DFT results

[HSE06 hybrid DFT] La2NiPtO6 (P2_1/c), neutral v_La, pure-element reservoirs, 40-atom supercell (remark: doubtful: it includes the strain energy of another functional's geometry): defect formation energy = 13.16 eV
[PET-OMat-S (machine-learned potential)] HfPtS2Se2 (P-3m1), neutral Pt_Se, pure-element reservoirs, 24-atom supercell (remark: doubtful: it includes the strain energy of another functional's geometry): defect formation energy = 1.94 eV
[vdW-DF-cx] MgScAlO4 (Imma), neutral Sc_Al, pure-element reservoirs, 28-atom supercell (remark: doubtful: it includes the strain energy of another functional's geometry): defect formation energy = -1.43 eV
[DFT (PBEsol)] AuCu2GeTe4 (I-42m), neutral Cu vacancy, 32-atom cell, from the pure elements: defect formation energy = 0.57 eV
[vdW-DF2] Cd5ZnS3Se3 (Cm), neutral v_Cd (site 2 of 5), pure-element reservoirs, 24-atom supercell (remark: doubtful: it includes the strain energy of another functional's geometry): defect formation energy = 2.35 eV
[DFT (PBEsol)] ordered CdS0.5Se0.5 (P-1), neutral v_Se (site 2 of 2), pure-element reservoirs, 36-atom supercell: defect formation energy = 1.50 eV
[rVV10] Hf2TiSSe5 (P3m1), neutral S vacancy, 36-atom cell, from the pure elements: defect formation energy = 4.32 eV
[MACE-MPA-0 (machine-learned potential)] Ti3In (Fm-3m), neutral In_Ti (next to 4 In and 4 Ti), 32-atom cell, Ti-rich growth conditions: defect formation energy = 0.70 eV
[DFT (PBEsol)] Pb3CdSn2Te6 (Pm), neutral Te vacancy (next to 3 Pb and 3 Sn), 24-atom cell, from the pure elements: defect formation energy = 1.88 eV
[vdW-DF-cx] Pb2Cd2S3Te (P1), neutral Cd_Pb (next to 5 S and 1 Te), pure-element reservoirs, 32-atom supercell (remark: doubtful: it includes the strain energy of another functional's geometry): defect formation energy = 0.22 eV
[r2SCAN meta-GGA] In3Ga3AsSb5 (P3m1), neutral In vacancy (site 3 of 3), 36-atom cell, from the pure elements: defect formation energy = 2.10 eV
[HSE06 hybrid DFT] Pt6PdAl (P4/mmm), neutral v_Al, pure-element reservoirs, 32-atom supercell (remark: doubtful: it includes the strain energy of another functional's geometry): defect formation energy = 4.06 eV